r2SCAN+rVV10 predicts that HgCsCl3 in I4/mcm has a D_calc of 4.85 g/cm3, an energy relative to the most stable decomposition products of -8 meV per atom and an energy of cohesion of 2.59 eV/atom.
r2SCAN+U predicts that Fe2O5As in Pnma has a D_calc of 4.55 g/cm3 and an energy relative to the most stable decomposition products of 19 meV per atom.
r2SCAN predicts that YMgPd2 in Fm-3m has a D_calc of 7.14 g/cm3, an energy relative to the most stable decomposition products of 28 meV per atom, an energy of cohesion of 4.30 eV/atom and a D(EF) of 0.48 per eV per atom.
r2SCAN+rVV10 gives Eu(OH)3 in P21/m a D_calc of 4.81 g/cm3, an energy relative to the most stable decomposition products of 25 meV per atom and an energy of cohesion of 4.42 eV/atom. In experiments on Eu(OH)3 (P63/m), the density is 5.37 g/cm³.